Computed values

compound  symmetry  case  functional  remark  result
Ge1 Mg2 O6 Si1  R3  -  PBEsol  -  m_h* (harmonic average over directions) 2.215 m₀
Ga2 In1 N6 Sc3  C2/c  -  PBEsol  doubtful  m_h* (harmonic average over directions) 0.472 m₀
Pd1 Pt1 S4  -  isolated sheet, biaxial strain ε_∥ = +3%  rev-vdW-DF2  doubtful  m_h* (harmonic average over directions) 1.158 m₀
O6 Pb2 Sn1 Ti1  P4mm  -  PBE  -  m_h* (harmonic average over directions) 0.644 m₀; Hill shear modulus 34.75 GPa; VRH-averaged elastic modulus E 91.72 GPa; C11 236.6 GPa; C12 64.68 GPa